DFT results

transition-state theory on r2SCAN+rVV10 gives tris(dimethylamino)silane adsorbed on a full inhibitor layer of aniline (bound by aniline → C6H6N* + ½ H2; 1.9 per nm²) on clean (0001) facet of Ru (1.57 nm² slab cell, gas phase at 10 Pa) (remark: not checked against measurements; with estimated vibrations) a base-10 logarithm of the equilibrium fractional coverage of the intact adsorbate at 250 °C, without reactions of -5.7.

transition-state theory on optB88-vdW//r2SCAN+rVV10 gives H2O adsorbed on a full inhibitor layer of trimethoxy(propyl)silane (bound by Si(nPr)(OMe)3 → SiC5H13O2* + CH2O* + ½ H2; 2.0 per nm²) on clean (110) facet of W (1.48 nm² slab cell, gas phase at 10 Pa) (remark: r2SCAN+rVV10 missed its lab check on layers' densities and losses; the reference surface relaxed to a lower form) a base-10 logarithm of the equilibrium fractional coverage of the intact adsorbate at 250 °C, without reactions of -10.3.

transition-state theory on r2SCAN+rVV10 predicts that dicobalt hexacarbonyl tert-butylacetylene adsorbed on amorphous SiO2 with 4.1 OH/nm² (1.45 nm² slab cell, gas phase at 10 Pa) (remark: not checked against measurements; one patch of a glass that a learned potential made; the slab has a lower form) has a base-10 logarithm of the equilibrium fractional coverage of the intact adsorbate at 250 °C, without reactions of -5.9.

transition-state theory on rev-vdW-DF2//r2SCAN+rVV10 gives bis(ethylcyclopentadienyl)ruthenium adsorbed on a full inhibitor layer of methanesulfonic acid (bound by MeSO3H → CH3SO3* + ½ H2; 5.4 per nm²) on bare Cu(111) (1.48 nm² cell, gas at 10 Pa) (remark: not checked against measurements; the reference layer relaxed to a lower form; with estimated vibrations) a base-10 logarithm of the equilibrium fractional coverage of the intact adsorbate at 250 °C, without reactions of -9.6.

transition-state theory on r2SCAN+rVV10 predicts that CF3COOH adsorbed on amorphous HfO2 with 6.7 OH/nm² (1.19 nm² slab cell, gas phase at 10 Pa) (remark: not checked against measurements; one patch of a glass that a learned potential made) has a base-10 logarithm of the equilibrium fractional coverage of the intact adsorbate at 250 °C, without reactions of -2.6.

transition-state theory on rev-vdW-DF2//r2SCAN+rVV10 predicts that MoF6 adsorbed on a full inhibitor layer of butanal (bound by butanal → C4H7O* + ½ H2; 5.6 per nm²), less one molecule per cell, on clean TiN(100) surface (1.78 nm² slab cell, gas phase at 10 Pa) (remark: not checked against measurements; with estimated vibrations) has a base-10 logarithm of the equilibrium fractional coverage of the intact adsorbate at 400 °C, without reactions of 0.0.

transition-state theory on HSE06-D3(BJ)//r2SCAN+rVV10 gives HfCl4 adsorbed on β-Si3N4(0001) with 6.0 Si-H and 6.0 NH per nm² (1.50 nm² cell, gas at 10 Pa) (remark: not checked against measurements) a base-10 logarithm of the equilibrium fractional coverage of the intact adsorbate at 250 °C, without reactions of -4.7.

transition-state theory on optB88-vdW//r2SCAN+rVV10 gives HfCl4 adsorbed on a full inhibitor layer of acetic acid (bound by AcOH → C2H3O2* + H*; 3.2 per nm²) on bare C54-TiSi2(001) (1.57 nm² cell, gas at 10 Pa) (remark: not checked against measurements; the slab has a lower form; with estimated vibrations) a base-10 logarithm of the equilibrium fractional coverage of the intact adsorbate at 250 °C, without reactions of 0.0.

transition-state theory on ωB97M-V//r2SCAN+rVV10 predicts that butylphosphonic acid adsorbed on Si(100)-(2×1):H with one H per dimer atom (1.18 nm² slab cell, gas phase at 10 Pa) (remark: not checked against measurements) has a base-10 logarithm of the equilibrium fractional coverage of the intact adsorbate at 250 °C, without reactions of -7.5.

transition-state theory on r2SCAN+rVV10 predicts that 1,3-dimethylimidazol-2-ylidene adsorbed on amorphous Al2O3 with 7.2 OH/nm² (1.11 nm² slab cell, gas phase at 10 Pa) (remark: not checked against measurements; one patch of a glass that a learned potential made; the slab has a lower form) has a base-10 logarithm of the equilibrium fractional coverage of the intact adsorbate at 250 °C, without reactions of 0.0.

transition-state theory on HSE06-D3(BJ)//r2SCAN+rVV10 gives HfCl4 adsorbed on a full inhibitor layer of pyridine (bound by pyridine + H* → C5H6N*; 1.4 per nm²), less one molecule per cell, on amorphous TiO2 with 4.1 OH/nm² (1.46 nm² slab cell, gas phase at 10 Pa) (remark: not checked against measurements; one patch of a glass that a learned potential made; with estimated vibrations) a base-10 logarithm of the equilibrium fractional coverage of the intact adsorbate at 250 °C, without reactions of 0.0.

transition-state theory on optB88-vdW//r2SCAN+rVV10 predicts that MoCl5 adsorbed on a full inhibitor layer of p-toluidine (bound by toluidine → C7H8N* + ½ H2; 2.0 per nm²) on clean (110) facet of Mo (1.54 nm² slab cell, gas phase at 10 Pa) (remark: not checked against measurements; the adsorbed precursor is ionized, so this holds only at about one per cell; with estimated vibrations) has a base-10 logarithm of the equilibrium fractional coverage of the intact adsorbate at 400 °C, without reactions of 0.0.

transition-state theory on HSE06-D3(BJ)//r2SCAN+rVV10 gives tetrakis(dimethylamido)hafnium adsorbed on a full inhibitor layer of trimethoxy(propyl)silane (bound by Si(nPr)(OMe)3 + H* → SiC5H13O2* + CH4O; 2.3 per nm²), less one molecule per cell, on hydroxylated monoclinic ZrO2 (-111) surface with a bridging OH density of 4.5 nm⁻² (1.33 nm² slab cell, gas phase at 10 Pa) (remark: not checked against measurements; with estimated vibrations) a base-10 logarithm of the equilibrium fractional coverage of the intact adsorbate at 250 °C, without reactions of 0.0.

transition-state theory on rev-vdW-DF2//r2SCAN+rVV10 predicts that (1-ethyl-1,4-cyclohexadiene)(ethylbenzene)ruthenium adsorbed on clean (111) facet of Pt (1.07 nm² slab cell, gas phase at 10 Pa) (remark: this method missed its lab check on desorption; crowded by its periodic images; its electronic state is in doubt; the adsorbed molecule has a nearly broken bond) has a base-10 logarithm of the equilibrium fractional coverage of the intact adsorbate at 250 °C, without reactions of 0.0.